Simulation summary

HISS gives Mg_In near the a-HfO<sub>2</sub>/a-In<sub>2</sub>O<sub>3</sub> interface (in the amorphous In<sub>2</sub>O<sub>3</sub>, 3.0 Å away from interface 1) (remark: one site in one model; a metastable level in HSE06; the glass itself may hold the carrier; includes a wider rearrangement of the stack; the same calculation in HSE06 missed its lab check) a transition level above valence band of amorphous In2O3 (+1/0) of 2.44 eV.